Calculated properties

| Formula | Symmetry | System | Theory | Remark | Cobalt Bader net charge at a total defect charge of 0 [e] | Cobalt Bader net charge at a total defect charge of -1 [e] |
|---|---|---|---|---|---|---|
| BiSbTe3 | P2/m | Co on Sb's site, an ordered alloy | r2SCAN+rVV10 | this charge state isn't settled | 0.36 | 0.63 |